First-principles data

A (100) slab of strontium sulphate (SrSO4) [P21/c] (against: SiC) was studied in band alignment (HSE06, as a correction to r²SCAN), where its HSE06 conduction band offset relative to cubic SiC equals 3.70 eV, its HSE06 valence band offset (hole barrier) from cubic SiC equals 2.09 eV and its HSE06 limiting barrier height for carriers from cubic SiC at the most stable facet equals 2.09 eV.